Calculated properties

With r²SCAN+rVV10, we obtain for substitutional Bi on the Mo site in NbMoS2Se2 [P-6m2, no. 187] (1-in-4 replacement) (remark: doubtful: it includes the strain energy of another functional's geometry) a ΔE_sub of 5.06 eV.

Calculations on substitutional Mg on the Zn site in ilmenite-type zinc metagermanate [R-3, no. 148] (1-in-8 replacement) with PET-OMat-S+D3(BJ) (machine-learned potential) yield a ΔE_sub of -3.04 eV.

Calculations on Hf substituting for Sn in Sn2PtSe6 [P-3m1] (1 in 8) with r²SCAN+rVV10 (remark: doubtful: it includes the strain energy of another functional's geometry) yield a ΔE_sub of -2.83 eV.

Calculations on Nb substituting for Ti (6-fold site) in Ti3C2Ge [P63/mmc] (1 in 24) with LDA (remark: doubtful: it includes the strain energy of another functional's geometry) yield a ΔE_sub of 0.53 eV.